formula, symmetry, functional, result
tetragonal InGaAl2P4, No. 111, r2SCAN, density 3.480 g/cc; mean NN distance 2.396 Å; a-axis length 5.580 Å; unit-cell parameter c 5.555 Å; mean P-site bond distance (CN = 4) 2.414 Å
rhombohedral Be2Mg3Se5, No. 160, HSE06, density 3.594 g/cc; mean NN distance 2.378 Å; a-axis length 3.957 Å; unit-cell parameter c 49.67 Å; mean Mg-site bond distance (CN = 4) 2.522 Å
Ti4Co2Al3Ga3, I4/mmm, r2SCAN, density 5.794 g/cc; mean NN distance 2.616 Å; a-axis length 4.002 Å; unit-cell parameter c 21.45 Å; mean bond length at the Al site for 4-fold coordination 2.562 Å; mean bond length at the Ga site for 4-fold coordination 2.591 Å
orthorhombic Mg2Cd3O5, No. 44, r2SCAN, density 5.422 g/cc; mean NN distance 2.050 Å; a-axis length 3.399 Å; unit cell dimension b 17.62 Å; unit-cell parameter c 4.765 Å; mean bond length at the Cd site for 4-fold coordination 2.191 Å